Computed values

LAK with a full core hole on r2SCAN geometries gives an O atom (neighbours Ga at 1.88 Å (which has 4 O), In at 2.14 Å (5 O), In at 2.19 Å (5 O)) in reduced-density amorphous InGaZnO<sub>4</sub> (ρ = 4.75 g cm⁻³) (non-defective cell, melt-quench realization 4, spectrum broadened by 1 eV, photon energies calibrated using the experimental ZnO peak) (remark: not checked against measurements; a learned potential made the glass) an O K-edge XAS peak cross-section (1st of 5 peaks) of 1.04 Mb, a σ<sub>abs</sub> at O K-edge peak 2 of 5 of 0.84 Mb, a σ<sub>peak</sub> (O K-edge XAS, peak 3 of 5) of 0.68 Mb, an O K-edge absorption cross section at the 4th of 5 peaks of 0.45 Mb and an O K-edge absorption cross section at the 5th of 5 peaks of 0.43 Mb.